{"compound": "K₂ZrO₃", "space_group": "Pnma", "method": "HSE06 hybrid DFT", "calculated minimum vertical band gap [eV]": 5.254}
{"compound": "LiNbO₃", "space_group": "R3m", "method": "MACE-MPA-0 (machine-learned potential)", "formation energy [eV atom⁻¹]": -2.56, "experimental value": "LiNbO3 (hexagonal, R3c): formation enthalpy -1365.2 kJ/mol, or -2.8299 eV/atom (298 K)"}